Simulation summary

Q: What does DFT-PBEsol give for FE o-phase HfO2 (Pca2_1) containing clusters of adjacent substitutional La atoms (12.5% of cations) and compensating O vacancies (3.12% of O sites) (tetragonal-phase-mediated homogeneous ferroelectric switching, Hf28La4O62 supercell, zero external stress) (remark: the same calculation in r2SCAN+rVV10 missed its lab check; the polar phase is strongly distorted; real films switch at far lower fields)?
A: The intrinsic Ec from the steepest slope of the path (forward) is 4.5 MV/cm and the homogeneous-switching coercive field from the path's steepest slope, backward is 4.5 MV/cm.